At the PBE0-D3(BJ) level, the gas-phase reaction Ga(hfac)3 + H2O → Ga(OH)(hfac)2 + Hhfac (hfac: hexafluoroacetylacetonato) (remark: not checked against measurements; the saddle lies below the separated products; the barrier from the reactants' complex may be much higher) shows an activation enthalpy at 298 K (one step, from separated reactants) of 69.4 kJ/mol and an activation entropy at 298 K and 1 bar (one step, from separated reactants) of -152 J/(mol K).

According to r²SCAN-D4//PBE0-D3(BJ), the gas-phase reaction Ru(acac)2(CO)2 + NH3 → Ru(NH2)(acac)(CO)2 + Hacac (acac: acetylacetonato) (remark: not checked against measurements; the saddle lies below the separated products; a lower saddle may have been missed; the barrier from the reactants' complex may be much higher) has an activation enthalpy at 298 K (one step, from separated reactants) of 95.8 kJ/mol.

According to r²SCAN-D4//PBE0-D3(BJ), the gas-phase reaction BCl2(NEtMe) → BHCl2 + MeN=CHMe (remark: not checked against measurements) has an activation enthalpy at 298 K (one step) of 230.9 kJ/mol.

At the ωB97M-V//PBE0-D3(BJ) level, the gas-phase reaction Al(iPr-amd)Cl2 → Al(CH3)Cl2 + CH3CH(CH3)NC(CH3)NCHCH3 (iPr-amd: N,N'-diisopropylacetamidinate) (remark: this method missed its lab check on main-group barriers; the saddle lies below the separated products; a bond opens before this saddle, over an unknown barrier) shows an activation enthalpy at 298 K (one step) of 252.3 kJ/mol.

At the r²SCAN-D4//ωB97X-D3(BJ) level, the gas-phase proton-transfer reaction SiH$_{2}$Cl$_{2}$ + CH$_{3}$OH → SiH$_{2}$ClOCH$_{3}$ + HCl (remark: the same calculation in ωB97M-V missed its lab check on activation energies; part of the path wasn't followed, so the barrier may be higher) shows an activation enthalpy at 298 K (from separated reactants, singlet path) of 27.6 kJ/mol.

At the r²SCAN-D4//PBE0-D3(BJ) level, the gas-phase reaction GeMe3(NHMe) → GeHMe3 + HN=CH2 (remark: not checked against measurements) shows an activation enthalpy at 298 K (one step) of 298.1 kJ/mol.

According to ωB97M(2)//PBE0-D3(BJ), the gas-phase reaction Be(OtBu)2 → Be(OH)(OtBu) + Me2C=CH2 (remark: not checked against measurements) has an activation enthalpy at 298 K (one step) of 257.3 kJ/mol.

At the ωB97M-V level, the gas-phase reaction HfCl3(OiPr) → HfHCl3 + Me2CO (remark: not checked against measurements; the saddle lies below the separated products) shows an activation enthalpy at 298 K (one step) of 183.9 kJ/mol, a Gibbs energy of activation at 298 K and 1 bar (one step) of 189 kJ/mol, a Gibbs energy of activation at 500 K and 1 bar (one step) of 192 kJ/mol, a Gibbs energy of activation at 700 K and 1 bar (one step) of 195 kJ/mol and an activation entropy at 298 K and 1 bar (one step) of -18 J/(mol K).

At the r²SCAN-D4//PBE0-D3(BJ) level, the gas-phase reaction SiCl3(NHMe) → SiHCl3 + HN=CH2 (remark: not checked against measurements) shows an activation enthalpy at 298 K (one step) of 318.3 kJ/mol.

At the ωB97M(2)//PBE0-D3(BJ) level, the gas-phase reaction Zr(NMe2)4 + H2S → Zr(NMe2)3(SH) + HNMe2 (remark: not checked against measurements; the reactants first form a complex; the barrier from the reactants' complex may be much higher) shows an activation enthalpy at 298 K (one step, from separated reactants) of -3.0 kJ/mol.

At the CCSD(T)//ωB97X-D3(BJ) level, BCl$_{3}$ + SiH$_{4}$ → BCl$_{2}$SiH$_{3}$ + HCl (silylation, gas phase) (remark: not checked against measurements) shows an activation enthalpy at 298 K (from separated reactants, singlet path) of 188.7 kJ/mol.

According to ωB97M-V//PBE0-D3(BJ), the gas-phase reaction Ti(NEt2)4 → TiH(NEt2)3 + EtN=CHMe (remark: not checked against measurements) has an activation enthalpy at 298 K (one step) of 178.3 kJ/mol, a Gibbs energy of activation at 298 K and 1 bar (one step) of 187 kJ/mol, a Gibbs energy of activation at 500 K and 1 bar (one step) of 190 kJ/mol and a Gibbs energy of activation at 700 K and 1 bar (one step) of 193 kJ/mol.